Calculated properties

When monoclinic La₆GeSb₂Se₃ (space group C2/m) is calculated with r2SCAN+rVV10, the Bader volume averaged over La sites is 24.0 Å3, the Bader volume averaged over Ge sites is 37.4 Å3, the Bader volume averaged over Sb sites is 42.2 Å3 and the Bader volume averaged over Se sites is 35.0 Å3.